Calculated properties

PBEsol run on Al₅Mo (P6₃22), W-on-Al substitution (site 3 of 3), 1 in 30 finished: substitution energy = 1.3 eV